A (0001)-oriented surface of Fe3GeTe2 in P63/mmc was studied in r2SCAN+rVV10, where its surface energy equals 0.21 J/m2.
GeSi grown at 425 °C with 25% Si and In doping of 10^20.37 cm⁻³ was studied in r2SCAN, where its log10 of the holes per cm³ equals 20.37 and its acceptor level equals 0.0328 eV.
Within r2SCAN meta-GGA, LuRuGa in Pnma is found to have a formation energy of -0.58 eV/atom.
Within r2SCANh, TlCuSc2Se4 in R3m is found to have a calculated least direct gap of 1.84 eV and a density of 5.94 g/cm³.
Within r2SCAN+rVV10, a (131)-oriented surface of BaThBi4 in Cmcm is found to have a work function of 3.64 eV.
Cd2BeTe3 in Imm2 was studied in HSE06 hybrid DFT, where its calculated band gap equals 2.06 eV.
Within HSE06 hybrid DFT, layered Cs3Sb2I9 is found to have a calculated least direct gap of 1.87 eV.
Within r2SCAN+rVV10, BiCdO2Cl in C2/m is found to have a density of 6.49 g/cm³ and a cohesive energy of 3.42 eV/atom.